Task: estimate the r2SCAN-D4/SMD//B3LYP-D4 result for the aqueous cleavage of the Si-O bond of SiH(OH)2-OSiH3 (a cluster model of hydrogen silsesquioxane) by OH⁻ (3 further explicit waters, etchant at 1 mol/L, associative path) (remark: this method missed its lab check; the change with temperature is unreliable).
Answer: log10 of the Eyring rate per bond in s⁻¹ (80 °C, 1 mol/L of etchant) 5.1

Task: estimate the r2SCAN-D4/SMD//B3LYP-D4 result for the oxidative reaction of CH3C(O)OOH with the Si–Si linkage of the silicon model cluster Si(SiH$_{3}$)$_{2}$F–SiH$_{3}$ in aqueous medium (stepwise oxidative pathway, 1 M etchant, 3 added explicit waters) (remark: this method missed its lab check; the change with temperature is unreliable).
Answer: log10 of the Eyring rate per bond in s⁻¹ (80 °C, 1 mol/L of etchant) 5.6

Task: estimate the LC-ωPBE-D3(BJ)/SMD//B3LYP-D4 result for the aqueous cleavage of the Si-O bond of Si(OH)3-OSO2OH (a cluster model of SiO2 in sulfuric acid) by water (3 further explicit waters, in pure water, associative path) (remark: this method missed its lab check; the change with temperature is unreliable).
Answer: log10 of the Eyring rate per bond in s⁻¹ (80 °C, in pure water) 7.4 and log10 of the Eyring rate per bond in s⁻¹ (160 °C, in pure water) 8.3

Task: estimate the PBE0-D3(BJ)/SMD//B3LYP-D4 result for the oxidative attack of HOCl on the Si–Si bond of SiH$_{2}$(SiH$_{3}$)–SiH$_{3}$ (a cluster representing silicon) in water (extra explicit H2O: 3, etchant: 1 mol/L, mechanism: one-step oxidation) (remark: this method missed its lab check; the change with temperature is unreliable).
Answer: log10 of the Eyring rate per bond in s⁻¹ (80 °C, 1 mol/L of etchant) -3.0

Q: What does PBE0-D3(BJ)/SMD//B3LYP-D4 give for the aqueous cleavage of the Si-N bond of Si(NH2)3-NH2 (a cluster model of silicon nitride) by water (helped by H3PO4) (3 further explicit waters, etchant at 1 mol/L, associative path) (remark: this method missed its lab check; the change with temperature is unreliable; ωB97M-V's Si-N barriers are far below those from measured etch rates)?
A: The log10 of the Eyring rate per bond in s⁻¹ (80 °C, 1 mol/L of etchant) is 6.8 and the log10 of the Eyring rate per bond in s⁻¹ (160 °C, 1 mol/L of etchant) is 7.7.

Task: estimate the ωB97M-V/C-PCM//B3LYP-D4 result for the aqueous oxidation of the Si-H bond of Si(GeH3)F2-H (a cluster model of SiGe) by HO2⁻ (3 further explicit waters, etchant at 1 mol/L, multistep oxidation) (remark: this method missed its lab check; the change with temperature is unreliable; probably too high, as this functional overestimates saddles with a long O-O bond).
Answer: log10 of the Eyring rate per bond in s⁻¹ (80 °C, 1 mol/L of etchant) 0.8

Q: What does PBE0-D3(BJ)/SMD//B3LYP-D4 give for the oxidation of the Si–Si bond in the silicon cluster model Si(SiH$_{3}$)$_{2}$(OH)-SiH$_{3}$ by HO$_{2}$⁻ in aqueous solution (stepwise oxidative pathway, 1 M etchant, 3 added explicit waters) (remark: this method missed its lab check; the change with temperature is unreliable)?
A: The log10 of the Eyring rate per bond in s⁻¹ (80 °C, 1 mol/L of etchant) is 6.6.

Q: What does r2SCAN-D4/SMD//B3LYP-D4 give for the aqueous cleavage of the Si-O bond of Si(SiH3)3-OH (a cluster model of silicon) by HF2⁻ (plus 3 explicit H2O, etchant conc. 1 M, proceeding associatively) (remark: this method missed its lab check; the change with temperature is unreliable)?
A: The log10 of the Eyring rate per bond in s⁻¹ (80 °C, 1 mol/L of etchant) is 3.9.

Q: What does LC-ωPBE-D3(BJ)/SMD//B3LYP-D4 give for Si–Si bond scission in Si(SiH$_{3}$)(OH)$_{2}$-SiH$_{3}$ (Si cluster model) by aqueous HF in the presence of HCl (associative reaction path, 1 M etchant as a preformed complex, 3 added explicit waters) (remark: this method missed its lab check; the change with temperature is unreliable)?
A: The log10 of the Eyring rate per bond in s⁻¹ (80 °C, 1 mol/L of preassociated etchant) is -4.7.

Q: What does LC-ωPBE-D3(BJ)/SMD//B3LYP-D4 give for the aqueous oxidation of the Si-Si bond of Si(OH)-Si at a corner of a ten-atom cage cut from silicon and capped with H, as on a (111) face (a cluster model of silicon) by peracetic acid (stepwise oxidative pathway, 1 M etchant, 3 added explicit waters) (remark: this method missed its lab check; the change with temperature is unreliable)?
A: The log10 of the Eyring rate per bond in s⁻¹ (80 °C, 1 mol/L of etchant) is -5.2.

Task: estimate the DLPNO-CCSD(T)/CBS//B3LYP-D4 plus ωB97M-V/SMD solvation result for the reaction of F⁻(aq) with the low-k SiOCH model cluster Si(OH)$_{2}$F-CH$_{3}$ that breaks the Si–C bond (plus 3 explicit H2O, etchant conc. 1 M, proceeding associatively) (remark: this method missed its lab check; the change with temperature is unreliable).
Answer: log10 of the Eyring rate per bond in s⁻¹ (80 °C, 1 mol/L of etchant) -15.1

Q: What does PBE0-D3(BJ)/SMD//B3LYP-D4 give for H$_{2}$PO$_{4}$⁻-mediated hydrolysis of the Si–O linkage in the SiO$_{2}$ model compound Si(OH)$_{2}$F-OSiH$_{3}$ under aqueous conditions (plus 3 explicit H2O, etchant conc. 1 M, proceeding associatively) (remark: this method missed its lab check; the change with temperature is unreliable)?
A: The log10 of the Eyring rate per bond in s⁻¹ (80 °C, 1 mol/L of etchant) is 4.2 and the log10 of the Eyring rate per bond in s⁻¹ (160 °C, 1 mol/L of etchant) is 3.9.

Task: estimate the ωB97M-V/C-PCM//B3LYP-D4 result for the aqueous cleavage of the Si-H bond of Si(GeH3)F2-H (a cluster model of SiGe) by HF (3 further explicit waters, etchant at 1 mol/L, associative path) (remark: this method missed its lab check; the change with temperature is unreliable).
Answer: log10 of the Eyring rate per bond in s⁻¹ (80 °C, 1 mol/L of etchant) 2.6

Q: What does r2SCAN-D4/SMD//B3LYP-D4 give for the aqueous cleavage of the Si-N bond of Si(CH3)3-NHSiH3 (a cluster model of SiCN) by F⁻ (3 further explicit waters, etchant at 1 mol/L, direct path with no adduct) (remark: this method missed its lab check; the change with temperature is unreliable; ωB97M-V's Si-N barriers are far below those from measured etch rates)?
A: The log10 of the Eyring rate per bond in s⁻¹ (80 °C, 1 mol/L of etchant) is -2.9.

Task: estimate the r2SCAN-D4/SMD//B3LYP-D4 result for the aqueous cleavage of the Si-O bond of Si(CH2SiH3)(OH)2-OSiH3 (a cluster model of a low-k film or a silane's monolayer) by HF2⁻ (3 further explicit waters, etchant at 1 mol/L, associative path) (remark: this method missed its lab check; the change with temperature is unreliable; a lower path may exist).
Answer: log10 of the Eyring rate per bond in s⁻¹ (80 °C, 1 mol/L of etchant) 2.1

Q: What does r2SCAN-D4/SMD//B3LYP-D4 give for the aqueous oxidation of the Ge-H bond of GeH(GeH3)2-H (a cluster model of germanium) by peracetic acid with HF (one-step oxidation mechanism, with 3 additional explicit waters, etchant as a preformed complex at 1 M) (remark: this method missed its lab check; the change with temperature is unreliable; B3LYP-D4 and ωB97M-V disagree, so the saddle may be misplaced; ωB97M-V's barriers for Ge and SiGe are far above those from measured etch rates)?
A: The log10 of the Eyring rate per bond in s⁻¹ (80 °C, 1 mol/L of preassociated etchant) is 2.2.

Q: What does PBE0-D3(BJ)/SMD//B3LYP-D4 give for the aqueous SiF$_{3}$-SnH$_{3}$ + OH⁻ reaction (Si–Sn cleavage, SiGeSn cluster model) (plus 3 explicit H2O, etchant conc. 1 M, proceeding associatively) (remark: this method missed its lab check; the change with temperature is unreliable; rough, as its top isn't a saddle)?
A: The log10 of the Eyring rate per bond in s⁻¹ (80 °C, 1 mol/L of etchant) is 5.9.

Task: estimate the r2SCAN-D4/SMD//B3LYP-D4 result for the aqueous etch step in which HF breaks the Si-O bond in borosilicate glass modeled as the cluster SiF$_{3}$-OB(OH)$_{3}$⁻ (plus 3 explicit H2O, etchant conc. 1 M, proceeding associatively) (remark: this method missed its lab check; the change with temperature is unreliable).
Answer: log10 of the Eyring rate per bond in s⁻¹ (80 °C, 1 mol/L of etchant) 9.2

Q: What does r2SCAN-D4/SMD//B3LYP-D4 give for the oxidation of the Ge–H bond in the SiGe cluster model Ge(SiH$_{3}$)F$_{2}$–H by H$_{2}$O$_{2}$ in aqueous solution (stepwise oxidative pathway, 1 M etchant, 3 added explicit waters) (remark: this method missed its lab check; the change with temperature is unreliable; ωB97M-V's barriers for Ge and SiGe are far above those from measured etch rates)?
A: The log10 of the Eyring rate per bond in s⁻¹ (80 °C, 1 mol/L of etchant) is -0.8.

Q: What does r2SCAN-D4/SMD//B3LYP-D4 give for the aqueous cleavage of the Ge-O bond of GeH3-OH by H2O2 (keeping its O-O bond) (3 further explicit waters, etchant at 1 mol/L, associative path) (remark: this method missed its lab check; the change with temperature is unreliable)?
A: The log10 of the Eyring rate per bond in s⁻¹ (80 °C, 1 mol/L of etchant) is 1.3.

Q: What does LC-ωPBE-D3(BJ)/SMD//B3LYP-D4 give for Si-Si dimer bond cleavage by aqueous HF$_{2}$⁻ at SiF-Si in the H-terminated nine-atom Si(100) cage cluster model of silicon (plus 3 explicit H2O, etchant conc. 1 M, proceeding associatively) (remark: this method missed its lab check; the change with temperature is unreliable)?
A: The log10 of the Eyring rate per bond in s⁻¹ (80 °C, 1 mol/L of etchant) is -0.1.

Task: estimate the ωB97M-V/C-PCM//B3LYP-D4 result for acid hydrolysis of the Si–O bond in the SiO$_{2}$ cluster model Si(OH)F$_{2}$-OSi(OH)$_{3}$ by aqueous H$_{3}$O⁺ (plus 3 explicit H2O, etchant conc. 1 M, proceeding associatively) (remark: this method missed its lab check; the change with temperature is unreliable; probably too high, as the hydronium must stay beside the bond).
Answer: log10 of the Eyring rate per bond in s⁻¹ (80 °C, 1 mol/L of etchant) -1.1 and log10 of the Eyring rate per bond in s⁻¹ (160 °C, 1 mol/L of etchant) -0.5

Q: What does PBE0-D3(BJ)/SMD//B3LYP-D4 give for Si–F bond breaking by NH$_{3}$-assisted water attack on the Si(OSiH$_{3}$)$_{3}$–F cluster model of fluorinated SiO$_{2}$ in aqueous media (plus 3 explicit H2O, etchant conc. 1 M, proceeding associatively) (remark: this method missed its lab check; the change with temperature is unreliable)?
A: The log10 of the Eyring rate per bond in s⁻¹ (80 °C, 1 mol/L of etchant) is 3.4.

Task: estimate the r2SCAN-D4/SMD//B3LYP-D4 result for acid hydrolysis of the Ga–Sb bond in the GaSb cluster model GaCl$_{2}$(H$_{2}$O)-SbH$_{2}$ by aqueous H$_{3}$O⁺ (extra explicit H2O: 3, etchant: 1 mol/L, reaction type: hydrolysis) (remark: this method missed its lab check; the change with temperature is unreliable; the metal has fewer neighbors than in many solids, so may react far more easily than its film; the metal may hold too few waters; ωB97M-V's barriers on metals are below measured ones).
Answer: log10 of the Eyring rate per bond in s⁻¹ (80 °C, 1 mol/L of etchant) -0.3 and log10 of the Eyring rate per bond in s⁻¹ (160 °C, 1 mol/L of etchant) 0.3

Task: estimate the LC-ωPBE-D3(BJ)/SMD//B3LYP-D4 result for the reaction of the silicon oxynitride model cluster Si(NHSiH$_{3}$)$_{2}$(OH)-OSiH$_{3}$ with aqueous OH⁻ to break the Si–O bond (plus 3 explicit H2O, etchant conc. 1 M, proceeding associatively) (remark: this method missed its lab check; the change with temperature is unreliable).
Answer: log10 of the Eyring rate per bond in s⁻¹ (80 °C, 1 mol/L of etchant) 4.4

Q: What does DLPNO-CCSD(T)/CBS//B3LYP-D4 plus ωB97M-V/SMD solvation give for the Si-C bond-breaking step in wet etching of low-k SiCOH (modeled by the Si(CH$_{3}$)$_{2}$(OH)-CH$_{3}$ cluster) by aqueous OH⁻ (direct reaction in 1 M etchant without forming an adduct, 3 extra explicit solvent waters) (remark: this method missed its lab check; the change with temperature is unreliable; B3LYP-D4 and ωB97M-V disagree, so the saddle may be misplaced)?
A: The log10 of the Eyring rate per bond in s⁻¹ (80 °C, 1 mol/L of etchant) is -10.0.

Q: What does LC-ωPBE-D3(BJ)/SMD//B3LYP-D4 give for the hydrolysis of the Si-Si bond in SiF$_{3}$-Si(SiH$_{3}$)$_{3}$ (a cluster model of silicon) in aqueous solution (associative mechanism, in pure water, 3 extra water molecules treated explicitly) (remark: this method missed its lab check; the change with temperature is unreliable)?
A: The log10 of the Eyring rate per bond in s⁻¹ (80 °C, in pure water) is -1.1 and the log10 of the Eyring rate per bond in s⁻¹ (160 °C, in pure water) is -0.2.

Q: What does r2SCAN-D4/SMD//B3LYP-D4 give for the reaction of Si(OH)$_{3}$-NH$_{2}$ (SiN cluster model) with liquid water to break the Si-N bond (associative mechanism, in pure water, 4 extra water molecules treated explicitly) (remark: this method missed its lab check; the change with temperature is unreliable; ωB97M-V's Si-N barriers are far below those from measured etch rates)?
A: The log10 of the Eyring rate per bond in s⁻¹ (80 °C, in pure water) is 6.0 and the log10 of the Eyring rate per bond in s⁻¹ (160 °C, in pure water) is 5.3.

Q: What does r2SCAN-D4/SMD//B3LYP-D4 give for the aqueous cleavage of the Ge-O bond of Ge(GeH3)3-OH (a cluster model of germanium) by F⁻ (3 further explicit waters, etchant at 1 mol/L, associative path) (remark: this method missed its lab check; the change with temperature is unreliable)?
A: The log10 of the Eyring rate per bond in s⁻¹ (80 °C, 1 mol/L of etchant) is 1.2.

Q: What does r2SCAN-D4/SMD//B3LYP-D4 give for the aqueous cleavage of the Zr-O bond of Zr(OH)3-OZr(OH)3 (a cluster model of ZrO2) by HCl (3 further explicit waters, etchant at 1 mol/L, its parts already together, a path on which the metal first binds the new group) (remark: this method missed its lab check; the change with temperature is unreliable; the metal has fewer neighbors than in many solids, so may react far more easily than its film; the metal may hold too few waters; ωB97M-V's barriers on metals are below measured ones; forms with a further bridge, which can be much lower, were left out)?
A: The log10 of the Eyring rate per bond in s⁻¹ (80 °C, 1 mol/L of preassociated etchant) is 6.2.

Task: estimate the LC-ωPBE-D3(BJ)/SMD//B3LYP-D4 result for the aqueous oxidation of the Si-Si bond of SiH(OH)-SiH2 in the ring SiH(OH)(SiH2)4 (a cluster model of amorphous silicon) by HO2⁻ (stepwise oxidative pathway, 1 M etchant, 3 added explicit waters) (remark: this method missed its lab check; the change with temperature is unreliable).
Answer: log10 of the Eyring rate per bond in s⁻¹ (80 °C, 1 mol/L of etchant) 6.7

Q: What does DLPNO-CCSD(T)/CBS//B3LYP-D4 plus ωB97M-V/SMD solvation give for the aqueous cleavage of the Si-O bond of Si(CH3)3-OSi(OH)3 (a cluster model of a silylated oxide or low-k film) by F⁻ (plus 3 explicit H2O, etchant conc. 1 M, proceeding associatively) (remark: this method missed its lab check; the change with temperature is unreliable)?
A: The log10 of the Eyring rate per bond in s⁻¹ (80 °C, 1 mol/L of etchant) is -3.4.